PBEsol at r2SCAN's lattice gives a defect pair of nitrogen incorporated on the phosphorus sublattice and silicon incorporated on the indium sublattice (N_P–Si_In) in zinc-blende indium phosphide [No. 216] (charge +1, C3v symmetry) a length of the N–Si bond at the defect center in a supercell of 64 lattice sites with single-k-point sampling of 1.805 Å.